* TiVSn2S8 (C2/m), neutral Ti interstitial, 24-atom cell: PBEsol mean density of states in a window of roughly ±0.4 eV centred on E_F 0.473 states/eV per atom, spin polarization near the Fermi level 24.19 %, total spin magnetic moment of the cell 3.486 μB, max. atomic spin moment m_s 1.374 μB